First-principles data

Crystal & Space group & System & Functional & Remark & Result \\
\hline
NiCoGeSi & P2$_{1}$/m, #11 & 1 + 1 superlattice & DFT-PBE & - & density ρ 7.082 g/cc; ⟨d$_{NN}$⟩ 2.305 Å; lattice parameter a 5.216 Å; b-axis length 3.309 Å; c-axis lattice parameter 5.933 Å; β (conventional cell) 90.44 degrees \\
CdSnS$_{2}$ & R$\bar{3}$m, #166 & - & DFT-PBEsol & - & V/N 21.8 Å3/atom \\
1T-TiSe$_{2}$ & - & - & r2SCAN+D3(BJ) & doubtful & electronic DOS in a window of about ±0.4 eV centered on the Fermi energy 0.236 states/eV per atom \\
HfTiSe2TeS & P3m1 & 1 + 1 superlattice & DFT (LDA) & doubtful & electronic DOS in a window of about ±0.4 eV centered on the Fermi energy 0.251 states/eV per atom \\